{"formula": "a-InGaZnO4 (cooling rate 270 K/ps)", "case": "O atom (neighbours Zn at 1.96 Å (which has 4 O), Zn at 1.98 Å (4 O), In at 2.05 Å (4 O); 2.93 Å from the defect) at an O vacancy (charge +2; the missing O was bonded to 1 In and 2 Zn; nearest metals Zn at 1.9 Å, Zn at 2.3 Å, In at 2.4 Å, Zn at 3.3 Å and In at 3.3 Å)", "xc": "LAK on r2SCAN geometries", "remark": "such values missed their lab check; a learned potential made the glass; the sign means little, as η is near 1", "nuclear quadrupole coupling constant C_Q of ¹⁷O [MHz]": 3.77, "EFG tensor asymmetry": 0.96}